Computed values

Sr$_{3}$CoZnO$_{6}$ [R$\bar{3}$c], antiferromagnetic order between adjacent (0001) planes
functional: GGA-PBEsol
density of states N(E) averaged over approximately E$_{F}$ ± 0.4 eV: 0.399 states/eV per atom
largest single-site spin moment (m$_{max}$): 0.664 μ_B
relative energy (reference: run with ferromagnetic initial moments): 55.41 meV per Co atom